Computed values

SrPbCdO2Cl2 in Cm | r²SCAN+SOC | spin splitting of the valence band: 5 meV | k-linear spin-splitting coefficient of the valence band: 0.11 eV Å | conduction-band spin splitting: 82 meV
C18H16CdN14O2 in P-1 | r²SCAN+SOC | spin splitting of the valence band: 0.00 meV | k-linear spin-splitting coefficient of the valence band: 0.00 eV Å | conduction-band spin splitting: 0.00 meV | conduction-band spin-splitting coefficient α: 0.00 eV Å
Tl3(SO4)F in P-43m | r²SCAN+SOC | spin splitting of the valence band: 0.00 meV | conduction-band spin splitting: 0.00 meV
KSrPO4 in Pnma | r²SCAN+SOC | spin splitting of the valence band: 0.00 meV | k-linear spin-splitting coefficient of the valence band: 0.00 eV Å | conduction-band spin splitting: 0.00 meV | conduction-band spin-splitting coefficient α: 0.00 eV Å
NaCaLaH6 in P3 | r²SCAN+SOC | spin splitting of the valence band: 0.00 meV | conduction-band spin splitting: 18 meV
Pa2O2Se2S in R-3m | r²SCAN+SOC | spin splitting of the valence band: 0.00 meV | k-linear spin-splitting coefficient of the valence band: 0.00 eV Å | conduction-band spin splitting: 0.00 meV | conduction-band spin-splitting coefficient α: 0.00 eV Å
Rb3AsO4 in Pnma | r²SCAN+SOC | spin splitting of the valence band: 0.00 meV | k-linear spin-splitting coefficient of the valence band: 0.00 eV Å | conduction-band spin splitting: 0.00 meV | conduction-band spin-splitting coefficient α: 0.00 eV Å
NaLiTlCl3 in P21/m | r²SCAN+SOC | spin splitting of the valence band: 0.00 meV | k-linear spin-splitting coefficient of the valence band: 0.00 eV Å | conduction-band spin splitting: 0.00 meV | conduction-band spin-splitting coefficient α: 0.00 eV Å
AgTaP2O6(P2O7) in P212121 | r²SCAN+SOC | spin splitting of the valence band: 3 meV | conduction-band spin splitting: 20 meV | conduction-band spin-splitting coefficient α: 0.16 eV Å
RbCuCdO2 in P2/c | r²SCAN+SOC | spin splitting of the valence band: 0.00 meV | k-linear spin-splitting coefficient of the valence band: 0.00 eV Å | conduction-band spin splitting: 0.00 meV | conduction-band spin-splitting coefficient α: 0.00 eV Å
Ba2SrB2S6 in C2/m | r²SCAN+SOC | spin splitting of the valence band: 0.00 meV | k-linear spin-splitting coefficient of the valence band: 0.00 eV Å | conduction-band spin splitting: 0.00 meV | conduction-band spin-splitting coefficient α: 0.00 eV Å
La5GaSe8 in I-4 | r²SCAN+SOC | spin splitting of the valence band: 0.00 meV | k-linear spin-splitting coefficient of the valence band: 0.08 eV Å | conduction-band spin splitting: 0.00 meV
Y9Al5S21 in R3 | r²SCAN+SOC | spin splitting of the valence band: 0.00 meV | k-linear spin-splitting coefficient of the valence band: 0.07 eV Å | conduction-band spin splitting: 1 meV
LiTi2(AsO4)3 in R-3c | r²SCAN+SOC | spin splitting of the valence band: 0.00 meV | k-linear spin-splitting coefficient of the valence band: 0.00 eV Å | conduction-band spin splitting: 0.00 meV | conduction-band spin-splitting coefficient α: 0.00 eV Å
K4NiP2S8 in P-1 | r²SCAN+SOC | spin splitting of the valence band: 0.00 meV | k-linear spin-splitting coefficient of the valence band: 0.00 eV Å | conduction-band spin splitting: 0.00 meV | conduction-band spin-splitting coefficient α: 0.00 eV Å
CdInO(AsO4) in C2/c | r²SCAN+SOC | spin splitting of the valence band: 0.00 meV | k-linear spin-splitting coefficient of the valence band: 0.00 eV Å | conduction-band spin splitting: 0.00 meV | conduction-band spin-splitting coefficient α: 0.00 eV Å
C36H34N2 in P-1 | r²SCAN+SOC | spin splitting of the valence band: 0.00 meV | k-linear spin-splitting coefficient of the valence band: 0.00 eV Å | conduction-band spin splitting: 0.00 meV | conduction-band spin-splitting coefficient α: 0.00 eV Å
Na4GaBr5 in C2/m | r²SCAN+SOC | spin splitting of the valence band: 0.00 meV | k-linear spin-splitting coefficient of the valence band: 0.00 eV Å | conduction-band spin splitting: 0.00 meV | conduction-band spin-splitting coefficient α: 0.00 eV Å
Na3GaH6 in Cmc21 | r²SCAN+SOC | spin splitting of the valence band: 0.00 meV | conduction-band spin splitting: 6 meV
As2P in P1 | r²SCAN+SOC | spin splitting of the valence band: 18 meV | k-linear spin-splitting coefficient of the valence band: 0.63 eV Å | conduction-band spin splitting: 4 meV
Sr6Cu(CN2)2N3 in P21/c | r²SCAN+SOC | spin splitting of the valence band: 0.00 meV | k-linear spin-splitting coefficient of the valence band: 0.00 eV Å | conduction-band spin splitting: 0.00 meV | conduction-band spin-splitting coefficient α: 0.00 eV Å
Ca5Al2Sb6 in Pbam | r²SCAN+SOC | spin splitting of the valence band: 0.00 meV | k-linear spin-splitting coefficient of the valence band: 0.00 eV Å | conduction-band spin splitting: 0.00 meV | conduction-band spin-splitting coefficient α: 0.00 eV Å
RbCd4P3 in R-3m | r²SCAN+SOC | spin splitting of the valence band: 0.00 meV | k-linear spin-splitting coefficient of the valence band: 0.00 eV Å | conduction-band spin splitting: 0.00 meV | conduction-band spin-splitting coefficient α: 0.00 eV Å
CsGaGeSe3 in Cmcm | r²SCAN+SOC | spin splitting of the valence band: 0.00 meV | k-linear spin-splitting coefficient of the valence band: 0.00 eV Å | conduction-band spin splitting: 0.00 meV | conduction-band spin-splitting coefficient α: 0.00 eV Å
C14H14CdN4O4 in Iba2 | r²SCAN+SOC | spin splitting of the valence band: 0.00 meV | conduction-band spin splitting: 0.00 meV
KHS2O7 in P21/c | r²SCAN+SOC | spin splitting of the valence band: 0.00 meV | k-linear spin-splitting coefficient of the valence band: 0.00 eV Å | conduction-band spin splitting: 0.00 meV | conduction-band spin-splitting coefficient α: 0.00 eV Å
C18H20N6O10 in C2 | r²SCAN+SOC | spin splitting of the valence band: 0.00 meV | conduction-band spin splitting: 0.00 meV
Sr4SbBr5 in Immm | r²SCAN+SOC | spin splitting of the valence band: 0.00 meV | k-linear spin-splitting coefficient of the valence band: 0.00 eV Å | conduction-band spin splitting: 0.00 meV | conduction-band spin-splitting coefficient α: 0.00 eV Å
ordered Sr0.5Ca0.5AgP in P-3m1 | r²SCAN+SOC | spin splitting of the valence band: 0.00 meV | k-linear spin-splitting coefficient of the valence band: 0.00 eV Å | conduction-band spin splitting: 0.00 meV | conduction-band spin-splitting coefficient α: 0.00 eV Å
Ba2MgSi2O7 in P-421m | r²SCAN+SOC | spin splitting of the valence band: 14 meV | conduction-band spin splitting: 0.00 meV
AgNpTiO6 in P-31c | r²SCAN+SOC | spin splitting of the valence band: 0.00 meV | k-linear spin-splitting coefficient of the valence band: 0.00 eV Å | conduction-band spin splitting: 0.00 meV | conduction-band spin-splitting coefficient α: 0.00 eV Å
K3H5P4O14 in C2/c | r²SCAN+SOC | spin splitting of the valence band: 0.00 meV | k-linear spin-splitting coefficient of the valence band: 0.00 eV Å | conduction-band spin splitting: 0.00 meV | conduction-band spin-splitting coefficient α: 0.00 eV Å